Task: estimate the mBEEF result for Ca2AuN (space group R3m).
Answer: directionally averaged hole effective mass (harmonic mean) 3.144 m_0

Q: What does DFT (PBEsol) give for intermetallic MnCr$_7$ (space group I4/mmm, No. 139) (remark: doubtful)?
A: The elastic tensor component C$_{33}$ is 497.0 GPa, the elastic tensor component C$_{44}$ is 108.8 GPa, the largest atomic spin magnetic moment is 0.656 Bohr magnetons, the Poisson's ratio (Hill) is 0.267, the longitudinal sound speed in the polycrystalline material is 7.373 km/s and the speed of sound (shear waves, polycrystal) is 4.158 km/s.